bare W(110) surface versus an amorphous Si3N4 surface with 4.3 NH2 per nm² and 4.3 NH per nm², initial uptake of Hf(NO3)4 after the inhibitor (dimethylamino)trimethylsilane (100 Pa; a full layer wherever it stays), precursor partial pressure 10 Pa | transition-state theory on optB88-vdW//r2SCAN+rVV10 (no better than guessing on published processes) (remark: r2SCAN+rVV10 missed its lab check on sticking probabilities; first steps on ideal surfaces, not a film's selectivity; one patch of a glass that a learned potential made; the slab has a lower form; this approach missed its lab check on selectivity; uptake on Si3N4 may be too high; uptake on W(110) may be too high) | log10 of the uptake rate on W(110) over that on Si3N4 (150 °C) 0.0 | log10 of the uptake rate on W(110) over that on Si3N4 (250 °C) 0.5 | log10 of the uptake rate on W(110) over that on Si3N4 (350 °C) 1.4